DFT results

Within r2SCAN, CePt<sub>5</sub> (P6/mmm, #191) is found to have a cerium 5d density of states at the Fermi energy per eV per cerium atom of 0.22, a cerium 4f density of states at the Fermi energy per eV per cerium atom of 2.42 and a platinum 5d density of states at the Fermi energy per eV per platinum atom of 0.54.
C9H6S2 (P-1) was studied in r2SCAN+rVV10, where its elastic stiffness C24 equals -3.1 GPa, its elastic stiffness C25 equals 0.3 GPa, its elastic stiffness C26 equals 5.9 GPa, its elastic stiffness C34 equals -4.4 GPa, its elastic stiffness C35 equals 2.0 GPa and its elastic stiffness C36 equals -1.4 GPa.